First-principles data

Within r2SCAN, Mo2 Nb5 V1 (space group C2, monoclinic) is found to have a density of states N(E) averaged over approximately EF ± 0.4 eV of 1.010 states/eV per atom, a shear modulus (VRH average) of 39.28 GPa, a polycrystalline Young's modulus (Hill) of 110.5 GPa, a maximum zone-centre vibrational frequency of the computational cell of 243.2 cm⁻¹, a mixing enthalpy with respect to Immm V3Mo and Immm Nb3Mo of 24.48 meV/atom and a Poisson's ratio (Voigt–Reuss–Hill average) of 0.406.